Simulation summary

* hexagonal Nb3S4 [#176]: LDA (remark: doubtful: it includes the strain energy of another functional's geometry) formation energy per atom -1.34 eV/atom
* monoclinic Y5S7 [#12], neutral vacancy on the Y sublattice (site 3 of 3), 36-atom host supercell: r2SCAN avg. 1NN radial relaxation around the defect (+ outward, − inward) 0.121 Å, maximum host-atom displacement 0.233 Å
* SrCaRhGa [R3m], (11-20) surface, 10.6 Å film: rMS-RPBEl WF 2.80 eV
* tetragonal Ga4PAsSb2 [#82]: evGW@r2SCAN calculated widest gap in the density of states around EF 1.402 eV, calculated E_LUMO − E_HOMO 1.402 eV
* La6YAl [P4/mmm], neutral La vacancy (next to 8 La and 4 Y), 32-atom cell: vdW-DF2 density of states within about 0.4 eV of the Fermi energy 1.530 states/eV per atom
* cubic AlPtCoMn(110) [#216], slab thickness = 4.2 Å: r2SCAN density of states within about 0.2 eV of the Fermi energy 0.551 states/eV per atom, max. atomic spin moment ms 4.054 Bohr magnetons
* orthorhombic ZnPb3STe3 [#38]: HSEsol calculated direct band gap 1.183 eV, mh* (harmonic average over directions) 0.504 m₀
* orthorhombic WMoSr4O8 [#65]: AM05 density of states within about 0.4 eV of the Fermi energy 0.365 states/eV per atom, max. atomic spin moment ms 0.003 Bohr magnetons
* orthorhombic PtRu2Zr6Si6 [#71]: vdW-DF2 (remark: doubtful: it includes the strain energy of another functional's geometry) formation energy per atom -0.65 eV/atom
* rhombohedral Pd4Ti3 [#148], neutral Ti on the Pd site (14-fold site), supercell of 28 atoms, under palladium-rich conditions: LDA (remark: doubtful: it includes the strain energy of another functional's geometry) formation energy 2.00 eV
* Al3NiTe4Br4 [P1]: PBEsol+DMFT largest paramagnetic-state d-shell local moment at long times 0.523 Bohr magnetons, largest instantaneous d-shell moment m_inst 1.031 Bohr magnetons, quasi-particle mass in units of the bare band mass 2.234
* CuIn5S4Se4 [P-42m], neutral Se-on-In antisite (next to 4 Se), 28-atom cell: r2SCAN+D3(BJ)-ATM (remark: doubtful) net spin magnetisation per cell 0.333 Bohr magnetons, max. atomic spin moment ms 0.059 Bohr magnetons